formula; symmetry; system; expt.; method; result
CuScSe2; R3m; -; -; HSE; HSE06 BTE lattice thermal conductivity κ_L in the best-conducting direction at 300 K 2.65 W/(m·K)
HgIn2S4; Fd-3m; temperature: 300; -; HSE; "HSE06 BTE lattice thermal conductivity κ_L in the best-conducting direction at 300 K 1.90 W/(m·K); κ_L,avg (300 K, isotopically pure, BTE, HSE06) 1.90 W/(m·K); Γ_4ph/Γ_total of heat-carrying modes (300 K, BTE, HSE06) 10.7 %; phonon mean free path at 50% cumulative lattice thermal conductivity at 300 K (BTE, HSE06) 21.7 nm; lattice contribution to the a-axis thermal conductivity at 300 K (HSE06 + BTE) 1.90 W/(m·K); lattice thermal conductivity along the b axis at 300 K from the Boltzmann transport equation with HSE06 1.90 W/(m·K)"
B4C; Cm; temperature: 300; B4C (R-3m): thermal conductivity = 27.63 W/(m K); HSE; "HSE06 BTE lattice thermal conductivity κ_L in the best-conducting direction at 300 K 190.06 W/(m·K); κ_L,avg (300 K, isotopically pure, BTE, HSE06) 201.87 W/(m·K); Γ_4ph/Γ_total of heat-carrying modes (300 K, BTE, HSE06) 0.9 %; phonon mean free path at 50% cumulative lattice thermal conductivity at 300 K (BTE, HSE06) 458.2 nm; lattice contribution to the a-axis thermal conductivity at 300 K (HSE06 + BTE) 168.09 W/(m·K); lattice thermal conductivity along the b axis at 300 K from the Boltzmann transport equation with HSE06 173.60 W/(m·K)"
ZnZrNb2O8; P2; -; -; HSE; HSE06 BTE lattice thermal conductivity κ_L in the best-conducting direction at 300 K 4.48 W/(m·K)
SiAsN3; P21; -; -; HSE; "HSE06 BTE lattice thermal conductivity κ_L in the best-conducting direction at 300 K 71.59 W/(m·K); increase in lattice thermal conductivity on isotopic purification at 300 K (HSE06) 0.2 %"
MgCd2Te3; Imm2; temperature: 300; -; HSE; "HSE06 BTE lattice thermal conductivity κ_L in the best-conducting direction at 300 K 5.77 W/(m·K); κ_L,avg (300 K, isotopically pure, BTE, HSE06) 5.48 W/(m·K); Γ_4ph/Γ_total of heat-carrying modes (300 K, BTE, HSE06) 19.9 %; phonon mean free path at 50% cumulative lattice thermal conductivity at 300 K (BTE, HSE06) 190.2 nm; lattice contribution to the a-axis thermal conductivity at 300 K (HSE06 + BTE) 5.77 W/(m·K); lattice thermal conductivity along the b axis at 300 K from the Boltzmann transport equation with HSE06 5.00 W/(m·K)"
MgGeTeO6; P-31c; temperature: 300; -; HSE; "HSE06 BTE lattice thermal conductivity κ_L in the best-conducting direction at 300 K 14.33 W/(m·K); κ_L,avg (300 K, isotopically pure, BTE, HSE06) 11.82 W/(m·K); Γ_4ph/Γ_total of heat-carrying modes (300 K, BTE, HSE06) 3.9 %; phonon mean free path at 50% cumulative lattice thermal conductivity at 300 K (BTE, HSE06) 40.7 nm; lattice contribution to the a-axis thermal conductivity at 300 K (HSE06 + BTE) 14.33 W/(m·K); lattice thermal conductivity along the b axis at 300 K from the Boltzmann transport equation with HSE06 14.33 W/(m·K)"
Lu2UO6; Immm; temperature: 300; -; HSE; "HSE06 BTE lattice thermal conductivity κ_L in the best-conducting direction at 300 K 6.99 W/(m·K); κ_L,avg (300 K, isotopically pure, BTE, HSE06) 6.58 W/(m·K); Γ_4ph/Γ_total of heat-carrying modes (300 K, BTE, HSE06) 7.0 %; phonon mean free path at 50% cumulative lattice thermal conductivity at 300 K (BTE, HSE06) 15.4 nm; lattice contribution to the a-axis thermal conductivity at 300 K (HSE06 + BTE) 6.23 W/(m·K); lattice thermal conductivity along the b axis at 300 K from the Boltzmann transport equation with HSE06 6.99 W/(m·K)"